DFT results

At the r2SCANh level, Mg₁₆S₁₅Sb [Fmm2] shows a formation energy of -1.54 eV per atom. According to r²SCAN, Si₃Yb [I4/mmm] has a formation energy of -0.31 eV per atom. At the r2SCAN+rVV10 level, La₃OSc [Pm3̄m] shows a formation energy of -1.25 eV per atom. According to r²SCAN, Fe₇Mn₆ [C2/m] has a formation energy of 0.10 eV per atom. At the r²SCAN level, Mo₆S₈Yb [R3̄] shows a formation energy of -1.04 eV per atom. At the r²SCAN level, IrLa₅Se₄ [I4/mmm] shows a formation energy of -1.96 eV per atom. According to r²SCAN, Y2PbS [I41/amd] has a formation energy of -1.44 eV per atom. At the r²SCAN level, CSbTi₃ [Cmcm] shows a formation energy of -0.77 eV per atom. According to r²SCAN, LiPdSi [P63/mmc] has a formation energy of -0.53 eV per atom. According to r²SCAN, Mg₂O₈Te₃ [C2/c] has a formation energy of -1.74 eV per atom. According to r2SCAN+rVV10, Br₄InNa [P2₁2₁2₁] has a formation energy of -1.24 eV per atom. At the LDA level, CMgSc₃ [Pm3̄m] shows a formation energy of -0.34 eV per atom. At the r²SCAN level, AcIr₂ [Fd3̄m] shows a formation energy of -0.62 eV per atom. According to r2SCAN+rVV10, Ag₂CdSnTe₄ [I4̄] has a formation energy of -0.23 eV per atom. According to r²SCAN, Ba₂Pd₁₇ [R3̄m] has a formation energy of -0.21 eV per atom. According to r²SCAN, InTi3N2 [P63/mmc] has a formation energy of -1.45 eV per atom. According to r²SCAN, In₂SnTe [P4/nmm] has a formation energy of -0.03 eV per atom. At the r²SCAN level, GeMn₂ [P6₃/mmc] shows a formation energy of -0.15 eV per atom. According to r²SCAN, Mg₈N₆Zn [P6₃/mcm] has a formation energy of -0.79 eV per atom. According to r2SCAN+rVV10, Bi₃In₃S₈ [R3̄m] has a formation energy of -0.49 eV per atom. At the r²SCAN level, Be35WSe36 [P3m1] shows a formation energy of -0.85 eV per atom. At the r²SCAN level, YMoN2 [Pnma] shows a formation energy of -1.31 eV per atom. According to r²SCAN, Ag₃Cd₂Rb [Cmcm] has a formation energy of -0.05 eV per atom. According to r²SCAN, CuMg₅O₆ [C2/m] has a formation energy of -2.56 eV per atom.